DFT results

Boltzmann equation in r²SCAN, with Y's mass set to 175 gives YTa₃O₉ in P2₁/m, no. 11 (temperature: 300, mass of: Y, mass: 175.0) a share of the lattice thermal conductivity that is tunnelling between modes at 300 K by the Boltzmann equation in r2SCAN, with one element's mass changed of 9.99 %, a share of the heat-carrying phonons' scattering that is by four-phonon collisions at 300 K by the Boltzmann equation in r2SCAN, with one element's mass changed of 5.9 %, a free path beyond which half of the heat is carried at 300 K by the Boltzmann equation in r2SCAN, with one element's mass changed of 18.6 nm, a lattice thermal conductivity along a at 300 K by the Boltzmann equation in r2SCAN, with one element's mass changed of 4.93 W/(m K), a lattice thermal conductivity along b at 300 K by the Boltzmann equation in r2SCAN, with one element's mass changed of 7.96 W/(m K) and a lattice thermal conductivity along c at 300 K by the Boltzmann equation in r2SCAN, with one element's mass changed of 4.71 W/(m K).